First-principles data

[r2SCAN on HSE06 geometries] monoclinic gallium(III) oxide, O_{i}–Hf_{Ga} center, charge 0, spin 1/2, on the Ga site with 6 O at a mean 2.00 Å, about C1 symmetry, nucleus: Ga with 5 O at 1.86 to 2.00 Å, 2.0 Å from the atom with the most spin (remark: this charge is never the stable one): ⁶⁹Ga nuclear quadrupole coupling eQV_zz/h = 20.8 MHz, spin density integrated over the atom's Voronoi cell = -0.009 electrons
[HSE06] wurtzite GaN (P63mc), Fe on Ga's site next to O on N's site, charge +1, spin 5/2, about Cs symmetry, nucleus: Ga with 4 N at 1.94 to 1.96 Å, 3.18 Å from the atom with the most spin, mean of 2 alike: ⁶⁹Ga nuclear quadrupole coupling eQV_zz/h = 6.61 MHz, nuclear quadrupole coupling asymmetry η = 0.74, spin density integrated over the atom's Voronoi cell = 0.010 electrons, s-projected spin magnetization within the atom's PAW sphere = 0.002 electrons, p contribution to the site's PAW-sphere spin magnetisation = 0.005 electrons, d-orbital spin population in the atom's PAW sphere = 0.004 electrons